According to rev-vdW-DF2, HfCu in P21/m (no spin) has an energy of formation of -0.1 eV/atom.

According to r2SCAN meta-GGA, Sc₃RuAg₂ in Cmmm, No. 65 has an energy of formation of -0.4 eV/atom.

At the HSE06 hybrid DFT level, SnB4O7 in Pmn21 shows an energy of formation of -2.3 eV/atom.

At the r²SCAN+rVV10 level, In2TeS5 in P1 shows an energy of formation of -0.4 eV/atom.

According to r2SCAN meta-GGA, LiTbSb₂ in P4/nmm, No. 129 has an energy of formation of -0.9 eV/atom.

According to r²SCAN+rVV10, AcIn₄ in Imma, No. 74 has an energy of formation of -0.5 eV/atom.

According to r2SCAN meta-GGA, La₃Lu₂Ga₃O₁₂ garnet has an energy of formation of -3.2 eV/atom.

At the r2SCAN meta-GGA level, BaNi₅Sb₃ in Cmcm, No. 63 shows an energy of formation of -0.4 eV/atom.